Computed values

Within LDA against the same mixture relaxed again, NaTa3N5 (Cmcm) (compare: mixture) is found to have a LDA energy relative to the mixture of competing phases of 23 meV/atom.
Gd3AlO6 (Cmc21) (compare: mixture) was studied in LDA against the same mixture relaxed again, where its LDA energy relative to the mixture of competing phases equals 31 meV/atom.
Within LDA against the same mixture relaxed again, PdLaSb2 (P4/nmm) (compare: mixture) is found to have a LDA energy relative to the mixture of competing phases of -19 meV/atom.
BiZrY (I4/mmm) (compare: mixture) was studied in LDA against the same mixture relaxed again, where its LDA energy relative to the mixture of competing phases equals -9 meV/atom.
Ba3Ge5 (Cmcm) (compare: mixture) was studied in LDA against the same mixture relaxed again, where its LDA energy relative to the mixture of competing phases equals -28 meV/atom.
Within LDA against the same mixture relaxed again, GaCo4Y4 (C2/m) (compare: mixture) is found to have a LDA energy relative to the mixture of competing phases of -45 meV/atom.
Y2Ge (P-62m) (compare: mixture) was studied in LDA against the same mixture relaxed again, where its LDA energy relative to the mixture of competing phases equals 80 meV/atom.